Simulation summary

| Formula | Space group | Case | Theory | Remark | Result |
|---|---|---|---|---|---|
| dissociative ionization of gaseous GeCl2(NH3) to GeCl2⁺ + NH3 + 2e⁻ by electron impact | - | - | r2SCAN-D4//ωB97X-D3(BJ) | not checked against measurements | thermodynamic threshold energy at 0 K 10.88 eV |
| ferroelectric Pca2_1 Hf0.5Zr0.5O2(111) film sandwiched between Ru(0001) electrodes under short-circuit conditions | - | 6-cation-layer ordered-alloy film, hcp Ru coherently strained to it, single domain, abrupt interfaces, cubic fluorite as the polarization reference, 1/2 O added at the top contact per cation of the outermost layer, polarized downward | RPBE on r2SCAN+rVV10 geometries | not checked against measurements | change in the top electron barrier on going from the stoichiometric to the off-stoichiometric interface 0.45 eV |
| In-Ga-Zn oxide (amorphous, 1:1:2 metal atomic ratio) | - | O atom (of those within 4 Å) whose 1s level changes most at an O vacancy holding one H (charge +1) | HSE06 ΔSCF on r2SCAN geometries | not checked against measurements; a learned potential made the glass; some sites include a lasting rearrangement of the glass | 1σ width of the O 1s core-level shift (CLS) distribution for 17 sites 0.45 eV |
| free-standing Hf0.5Zr0.5O2 slab (parent phase: polar orthorhombic Pca21, orientation: (111), cation layers: 2) | - | polar c axis, alternating Hf/Zr planes, (1×2) surface cell, 1 O²⁻ added to the positive face and as many removed from the negative face per 91 Å² | PBEsol on r2SCAN+rVV10 geometries | not checked against measurements; it may have no barrier to the lower form; only metastable | surface energy γ (mean of both faces) 1.45 J/m^2; total energy relative to the bulk m-phase (P21/c) 1079.6 meV per cation; total-energy difference from the pristine slab per charge pair introduced at the surfaces (negative = stabilizing) 2.376 eV; E_vac(P+ face) − E_vac(P− face) 0.38 eV |
| the first transition state in the aqueous cleavage of the Si-O bond of Si(OH)2-O in the ring Si(OH)2O(SiH2O) (a cluster model of strained SiO2) by acid hydrolysis with H3O⁺ | - | 3 further explicit waters, etchant at 1 mol/L, associative path; at this point: Si-O forms | ωB97M-V/SMD//B3LYP-D4 | - | Wiberg index of the scissile Si–O bond to the leaving group 0.63; IAO charge on the central Si atom 1.92 e; IAO atomic charge on the departing O atom -1.01 e; WBI(Si–O, forming) 0.09 |
| 4H-SiC | P63mc | Mg on Si's site next to a vacancy of C, 4H polytype, charge +1, spin 1/2, on the hexagonal site of Si and the quasi-cubic site of C, about C1 symmetry, nucleus: Mg with 3 C at 2.08 to 2.21 Å, part of the defect, 2.21 Å from the atom with the most spin | HSE06 hybrid DFT | the isotropic part lacks core polarization | isotropic hyperfine constant a(²⁵Mg) 8.92 MHz; b(²⁵Mg) = (A∥ − a)/2 -3.42 MHz |
| the gas-phase reaction MnBr3 → MnBr2 + Br | - | - | ωB97M-V//PBE0-D3(BJ) | - | bond dissociation enthalpy (BDE) at 298 K 95.1 kJ/mol; reaction free energy at 298 K and 1 bar 64 kJ/mol; reaction free energy at 500 K and 1 bar 42 kJ/mol; reaction free energy at 700 K and 1 bar 20 kJ/mol |
| clean TiN (100) facet | - | reaction RuCp2 → C10H9Ru* + H* (by C-H scission, with the H going to the surface's N; RuCp2 = bis(cyclopentadienyl)ruthenium) at a full inhibitor layer of pyridine (bound by pyridine → C5H4N* + ½ H2; 4.5 per nm²), less one molecule per cell,, 1.78 nm² supercell | optB88-vdW//r2SCAN+rVV10 | not checked against measurements; other bonds change too; the inhibitors move aside, over an unknown barrier | energy change of reaction from isolated reactants to adsorbed products 1.32 eV |
| a vacancy of O at the 180° domain wall on (100) in polar orthorhombic (Pca21) ZrO2 | - | with the tetragonal pattern reversed and the polar layers in register, charge 0, defect at (0.25, 0.75, 0.25) of the non-polar parent's cell, 3-fold O site, one defect per 51 Å² of wall, wall moving with oxygen crossing the cation plane | r2SCAN on r2SCAN+rVV10 geometries | not checked against measurements | total barrier to moving the same area of domain wall with no defect present 0.071 eV |
| hydroxyl-terminated beta-Ga2O3(010) with 5.8 terminal and 5.8 bridged OH per nm² | - | band of the torsion of OH bonded to Ga (the higher in wavenumber of 2 such; 2 modes per cell), cell area 1.4 nm² | DFT (PBEsol) | not checked against measurements | integrated IR absorption intensity per cell, polarised along the surface normal 1.2 km/mol |
| YSi | Cmcm, No. 63 | off-stoichiometric, +0.2 at.% Si | RPBE + transition-state theory with r2SCAN vibrations | the same calculation in r2SCAN missed its lab check on diffusion in compounds; a lower path may exist | Ea(Df.u., ∥ a, 300 °C) for net transport of whole formula units, non-tracer 2.75 eV; log10[Df.u. (cm² s⁻¹)] for net mass transport, not tracer diffusion, at 100 °C, ∥ a -39.9; log10[Df.u. (cm² s⁻¹)] for net mass transport, not tracer diffusion, at 300 °C, ∥ a -27.1; log10[Df.u. (cm² s⁻¹)] for net mass transport, not tracer diffusion, at 400 °C, ∥ a -23.5 |
| an isolated pair of neutral Ne and Si atoms | - | lowest electronic state found, head-on collision, by centre-of-mass energy | scalar-relativistic r2SCAN | not checked against measurements | r_min at 1 eV 1.834 Å; r_min at 3 eV 1.529 Å; r_min at 10 eV 1.233 Å; r_min at 30 eV 1.001 Å; r_min at 100 eV 0.773 Å; r_min at 300 eV 0.557 Å |
| non-crystalline In-Ga oxide of metal composition In:Ga = 1:1 | - | O atom (bonded to 2 In and 1 Ga at 1.84 to 2.23 Å), defect-free quenched configuration #2 | HSE06 on r2SCAN geometries | such values missed their lab check; a learned potential made the glass; the sign means little, as η is near 1 | ¹⁷O C_Q 4.39 MHz |
| a-InGaZnO4 (cooling rate 3 K/ps) | - | O atom (neighbours Ga at 1.88 Å (which has 4 O), Ga at 2.00 Å (3 O), Zn at 2.08 Å (4 O), Zn at 2.30 Å (4 O); 2.47 Å from the defect) at an O vacancy (charge 0; the missing O was bonded to 2 Ga and 2 Zn; nearest metals Ga at 1.5 Å, Zn at 1.8 Å, Zn at 1.9 Å, Ga at 2.4 Å and Zn at 3.5 Å), smeared by 1 eV, energy axis anchored to the peak position measured for ZnO | r2SCAN with half a core hole | such values missed their lab check; a learned potential made the glass | O K-edge XANES onset energy at σ = 0.25 Mb 532.27 eV; intensity-weighted mean energy of the O K-edge absorption (528–548 eV) 538.53 eV; energy of the absorption maximum in the single-peaked O K-edge spectrum 535.6 eV |
| isolated K⁰–Ba⁰ atom pair | - | zero of energy at infinitely separated atoms, lowest electronic state obtained | scalar-relativistic PBE0 | not checked against measurements | pair potential V(r) at r = 2 Å 7.966 eV; pair potential V(r) at r = 2.2 Å 4.531 eV; pair potential V(r) at r = 2.4 Å 2.695 eV; pair potential V(r) at r = 2.6 Å 1.692 eV; pair potential V(r) at r = 2.8 Å 1.098 eV; pair potential V(r) at r = 3 Å 0.709 eV |
| bare Si(100), with buckled dimers (p(2×2)) | - | C atom (bonded to 3 H and N; C-N 1.46 Å) of intact adsorbed HfCp(NMe2)3, coverage 0.85 per nm² | HSE06 ΔSCF on r2SCAN+rVV10 geometries | its lab check passed, but had no case like this; partly dissociated, with a bond stretched by over 18% | C 1s core-electron binding energy (CEBE) from the adsorbate-free substrate's vacuum level on a scale anchored to one measured line 290.58 eV |
| α-Ge | - | (N_Ge–O_i) defect complex, at the measured lattice, charge -1, atom: O with 2 Ge at 1.77 to 1.81 Å, part of the defect | r2SCAN ΔSCF | such values missed their lab check; one k-point can split like atoms by about 0.3 eV | O 1s binding energy minus that of interstitial oxygen in charge state 0 0.02 eV; initial-state contribution to the O 1s core-level shift relative to interstitial O in charge state 0 0.03 eV; final-state contribution to the O 1s core-level shift relative to interstitial O in charge state 0 -0.01 eV |
| NiSi2(335) | - | fluorite structure, unreconstructed, terrace ending in a whole Si-Ni-Si layer, vicinal to (111), lowest-energy edge termination in PBEsol at midway chemical potentials, whose least coordinated atom is Si with 5 neighbours, stoichiometric | r2SCAN+rVV10 on rescaled PBEsol geometries | not checked against measurements | work function 4.94 eV |
| clean Ru(0001) | - | O atom (in C6H5CoO; bonded to C, and to Ru of the surface) of reacted CoCp(CO)2 (split into C6H5CoO (on Ru) and CO (on Ru)), θ = 0.99 nm⁻² | r2SCAN on r2SCAN+rVV10 geometries | other products may be lower | initial-state Bader charge of O (no core hole) -1.13 e; net Bader charge of the core-ionized oxygen atom, core-hole charge included -0.76 e; gain in QTAIM electron population of the adsorbate due to the core hole (exaggerates the charge transfer) 0.85 |
| β-Ga2O3 (C2/m) with Ge on 4.17% of the Ga sites (1.6×10²¹ cm⁻³) | - | periodic array of neutral dopants, site beside 4 O, at the undoped r2SCAN lattice, site symmetry m | r2SCAN meta-GGA | not checked against measurements; another form is close in energy, and other methods may prefer it | mean radius R1 of the first coordination shell of Ge 1.784 Å; minimum nearest-neighbour distance of Ge 1.774 Å; d_max(Ge–NN) 1.796 Å; distance of Ge from the ideal lattice position 0.01 Å; ⟨dNN⟩ of the replaced atom in the pure host 1.847 Å; direction-averaged linear strain of the lattice at zero stress 0.286 % |
| PdH | Fm-3m | r2SCAN structure | r2SCAN + SOC | the lattice has imaginary phonons at 295 K in one or more functionals | vF (Fermi-surface average) 8.23 ×10⁵ m/s |
| single Mg impurity on a lattice site in the uppermost plane of the stepped (211) surface of Ir | - | - | RPBE on rescaled rev-vdW-DF2 geometries | the same calculation in rev-vdW-DF2 missed its lab check on pure metals | reaction energy ΔE for host + Mg(s) → Mg-substituted host + Ir(s) -1.72 eV; impurity segregation energy, E(this site) − E(same site type 4.6 Å deep) -1.23 eV |
| CH2 on Pt(111) | - | - | rev-vdW-DF2 | this method missed its lab check | ΔE_form (ref. CH4(g) and H2(g)) 0.74 eV |
| non-crystalline In-Ga oxide of metal composition In:Ga = 2:1 | - | O atom (bonded to 1 In and 2 Ga at 1.85 to 2.12 Å), defect-free quenched configuration #1 | HSE06 on r2SCAN geometries | such values missed their lab check; a learned potential made the glass | ¹⁷O C_Q 6.22 MHz |